First-principles data

- AlH$_2$F on W(110): detailed balance with unit sticking on rev-vdW-DF2 (remark: this method missed its lab check on binding energies; some starts fell apart, so it may be short-lived) log10 of the desorption rate constant in s⁻¹ (200 °C) -17.7, log10 of the desorption rate constant in s⁻¹ (300 °C) -11.8, log10 of the desorption rate constant in s⁻¹ (400 °C) -7.7
- 2×1-reconstructed Si(001), otherwise Br-terminated, reaction Si2H6(g) → SiH3* + SiH3* (dissociative adsorption) at the two atoms of one dimer (bare Si and bare Si), 2.36 nm² surface cell: transition-state theory on RPBE//r2SCAN+rVV10 (remark: r2SCAN+rVV10 missed its lab check on barriers) log10 of the rate of crossing the barrier in s⁻¹ (from the gas at 1 Torr, per free site, 400 °C) -8.0, log10 of the rate of crossing the barrier in s⁻¹ (from the gas at 1 Torr, per free site, 600 °C) -5.8, log10 of the rate of crossing the barrier in s⁻¹ (from the gas at 1 Torr, per free site, 800 °C) -4.5, log10 of the rate of crossing the barrier in s⁻¹ (from the gas at 1 Torr, per free site, 1000 °C) -3.5
- the gas-phase ion-pair formation e⁻ + TaF5(NMe3) → TaF4(NMe3)⁺ + F⁻ + e⁻: ωB97M-V//ωB97X-D3(BJ) (remark: not checked against measurements) thermochemical threshold energy at 0 K 9.05 eV
- bixbyite In2O3 (space group Ia-3), P on O's site, net spin 1 μB at charge +2 and 0 μB at charge +1: HISS (remark: it has rearranged away from the named sites; one charge is never the lowest (negative U); the host also self-traps holes; such barriers missed their lab check, and real ones can be far lower) Marcus capture barrier (hole capture at charge +1) 0.31 eV
- aqueous cleavage of the Si-Si bond of SiH(OH)-SiH2 in the ring SiH(OH)(SiH2)4 (a cluster model of amorphous silicon) by HF, extra explicit waters: 3, etchant: 1 M, mechanism: associative: r2SCAN-D4/SMD//B3LYP-D4 (remark: this method missed its lab check) Gibbs energy of the reactant complex relative to the separated reactants (25 °C) 15.9 kJ/mol, Gibbs energy of the first transition state relative to the separated reactants (Si-F forms and 2 H transfers, 25 °C) 47.1 kJ/mol, Gibbs energy of the first intermediate relative to the separated reactants (adduct, 25 °C) 43.8 kJ/mol, Gibbs energy of the second transition state relative to the separated reactants (Si-Si breaks, 25 °C) 69.9 kJ/mol, Gibbs energy of the second intermediate relative to the separated reactants (with the bond broken and a new group on the center, 25 °C) 46.8 kJ/mol, Gibbs energy of the product complex relative to the separated reactants (25 °C) -89.7 kJ/mol
- Sc$_7$Cl$_{12}$ (scandium chloride) (space group #148): rev-vdW-DF2 (remark: has imaginary modes; open d shells are described poorly without a U) shortest Cl-Sc distance 2.545 Å, shortest Sc-Sc distance 3.324 Å
- dissociation of adsorbed HCOOH into adsorbed COOH and H on Mo(110) with 2.3 preadsorbed Cp ligands per nm², surface cell area 1.75 nm²: rev-vdW-DF2 (remark: this method missed its lab check on clean surfaces' barriers) activation barrier from the adsorbed reactant 0.29 eV, reverse activation barrier from the separately adsorbed products 0.89 eV
- a-SiC:H with 42 at.% H (modeled as Si$_{40}$C$_{44}$H$_{60}$), reaction Si-H + HCl → Si-Cl + H2 of one molecule with one Si-H bond, evaluated at one typical 1.48 Å bond, with the attacked Si centre forming one Si–H bond (1.48 Å) and three Si–C bonds (1.85, 1.87, 1.89 Å), and the displaced H linked to 1 Si: transition-state theory on r2SCAN+rVV10 (remark: not checked against measurements; the glass is a bond-switching model; may be several orders of magnitude too high; no tunnelling or back reaction) log10 of the rate constant in s⁻¹ (once the molecule is beside the bond, 25 °C) -15.3, log10 of the rate per bond in s⁻¹ (in equilibrium with the gas at 1 bar, 25 °C) -24.1